[DFT (r2SCAN)] La₄Ba₂Sb₃O₂ (space group I4/mmm, no. 139): atomic volume = 30.7 Å3/atom
[DFT-PBEsol] CdPbSrO₂Cl₂ (space group Cm, no. 8), bromine substituting for chlorine (next to 2 Cd and 2 Sr), sublattice concentration 1/8: calculated maximum gap around the Fermi energy = 2.849 eV, calculated energy of the lowest unoccupied state relative to the highest occupied state = 2.849 eV
[hybrid DFT (HSE06)] AlRh₂Ta (space group P4/mmm, no. 123), (110) facet, 10.2 Å thick: vacuum work function = 4.64 eV
[DFT (r2SCAN)] Ba₂SbSnP (space group P2₁/m, no. 11), (100) facet, 22.1 Å thick: electron affinity (EA) = 2.56 eV
[DFT-PBEsol] Bi₂AgO₃F (space group P2₁/m, no. 11), (010) facet, 5.3 Å thick: ionization potential = 5.11 eV
[hybrid DFT (HSE06)] Pd₄RhSc₅ (space group P4/mmm, no. 123) (remark: doubtful: it includes the strain energy of another functional's geometry): enthalpy of formation = -1.09 eV per atom
[DFT-PBEsol] ZrRb₂BrCl₅ (space group I4mm, no. 107): ω_max(Γ) of the simulation cell = 317.3 cm⁻¹, mixing energy relative to Rb₂ZrBr₆ and Rb₂ZrCl₆ in the Fm3̄m structure = 1.949 meV atom⁻¹
[optB88-vdW] Al₂BeSiN₄ (space group I4̄2m, no. 121), mercury substituting for aluminum, sublattice concentration 1/16 (remark: doubtful: it includes the strain energy of another functional's geometry): energy of substitution = 8.07 eV
[DFT-PBEsol] Ga₅AuLa (space group P4/mmm, no. 123), neutral lanthanum antisite on the gallium site (12-fold site), 28-atom simulation cell: average DOS within approximately ±0.4 eV of the Fermi level = 0.403 states/eV per atom
[MS2] Pb₄S₃Se (space group P2₁/m, no. 11), (100) facet, 7.9 Å thick: calculated energy gap = 1.37 eV
[LAK] TaCs₂ClBr₅ (space group I4mm, no. 107), bismuth substituting for tantalum, sublattice concentration 1/4: average DOS within approximately ±0.4 eV of the Fermi level = 0.609 states/eV per atom
[DFT (LDA)] ZrMoN2 (space group P-6m2): average DOS within approximately ±0.4 eV of the Fermi level = 0.423 states/eV per atom
[DFT (r2SCAN)] GaAgScLa, (110) slab, around 13 angstroms thick, outermost gallium swapped out for indium: vacuum work function = 3.22 eV
[MS-PBEl] NiRhMg₄ (space group P4/mmm, no. 123), neutral magnesium antisite on the rhodium site, 24-atom simulation cell: average DOS within approximately ±0.4 eV of the Fermi level = 0.423 states/eV per atom
[hybrid DFT (HSE06)] CrMo₂W (space group P4/mmm, no. 123), (110) facet, 6.5 Å thick: calculated energy gap = 0.00 eV
[mBEEF] VGeO₄ (space group I4₁md, no. 109), (110) facet, 6.6 Å thick (remark: doubtful: it includes the strain energy of another functional's geometry): specific surface energy = 0.94 J m⁻²
[SCAN+rVV10] Hf2TaTe6 (space group C2/m): average DOS within approximately ±0.4 eV of the Fermi level = 0.423 states/eV per atom
[DFT-PBEsol] Rh₂Zr, (100) slab, around 11 angstroms thick, outermost rhodium swapped out for ruthenium: nearest-neighbor distance averaged over all atoms = 2.640 Å, z_max − z_min of the atomic positions = 9.632 Å, first-neighbor distance from a substitutional site to the film's host atoms = 2.564 Å
[TPSSh] In3Ga2N5 (space group R3m): calculated maximum gap around the Fermi energy = 0.634 eV, calculated energy of the lowest unoccupied state relative to the highest occupied state = 0.634 eV
[PBEsol+DMFT] CoSrGe₂ (space group R3̄m, no. 166), (112̄0) facet, 4.0 Å thick: calculated energy gap = 0.00 eV
[PET-OMAD-S (machine-learned potential)] Cu₂Ag₅ (space group C2/m, no. 12), neutral vacancy on the copper sublattice, supercell size: 35 atoms, chemical potential limit: Cu-rich: defect formation enthalpy ΔHf = 0.69 eV
[hybrid DFT (HSE06)] LiGaSi (space group F-43m), Al substituting for Ga, 1 in 16: calculated maximum gap around the Fermi energy = 0.562 eV, calculated energy of the lowest unoccupied state relative to the highest occupied state = 0.562 eV
[DFT-PBEsol] CrSi (space group P4/nmm, no. 129), (101) facet, 10.3 Å thick: vacuum work function = 4.78 eV [experiment: CrSi (P213): work function = 3.47 eV (298 K)]
[optB88-vdW] ZnHg₂S₃ (space group Cmc2₁, no. 36), (010) facet, 7.0 Å thick (remark: doubtful: it includes the strain energy of another functional's geometry): specific surface energy = 0.39 J m⁻²
[DFT (r2SCAN)] Pd2Cd5In (space group P3m1) (remark: doubtful: the cell and its end members may not have kept one structure): mixing energy relative to PdIn₃ and PdCd₃ in the Cmcm structure = -13.17 meV atom⁻¹
[LMBJ] Al₂Ga₄AsSb₅ (space group P1, no. 1), tin substituting for gallium (site 2 of 4), sublattice concentration 1/12: calculated maximum gap around the Fermi energy = 0.285 eV, calculated energy of the lowest unoccupied state relative to the highest occupied state = 0.000 eV
[DFT (r2SCAN)] AlCaGeO₄F (space group C2/c, no. 15): CBM effective mass = 0.44 m_0
[mTASK] YMg₅ (space group R32, no. 155), (101̄0) facet, 9.6 Å thick: average DOS within approximately ±0.2 eV of the Fermi level = 0.604 states/eV per atom
[WC] CsH₂N (space group P1, no. 1), neutral hydrogen self-interstitial, 52-atom supercell, referenced to the pure elements (remark: doubtful: it includes the strain energy of another functional's geometry): defect formation enthalpy ΔHf = 0.25 eV
[TASK] Mo₂Nb₅Ti₅ (space group C2/m, no. 12), vanadium substituting for niobium (next to 2 Mo, 4 Nb and 8 Ti), x_V = 6.67%: average DOS within approximately ±0.4 eV of the Fermi level = 1.250 states/eV per atom
[DFT-PBEsol] Au₃AgHf (space group Amm2, no. 38) (remark: doubtful: it relaxed to a cell whose proportions differ from the given one's by over 8%): enthalpy of formation = -0.31 eV per atom
[DFT (r2SCAN)] PdNa₂O₃ (space group C2/m, no. 12), calcium substituting for sodium (site 2 of 3), sublattice concentration 1/12: length of lattice vector a = 5.420 Å, b lattice parameter = 9.414 Å, c-axis lattice parameter = 5.616 Å, mean dopant-site bond length (CN = 6) = 2.264 Å, volumetric strain based on volume per atom = 2.423 %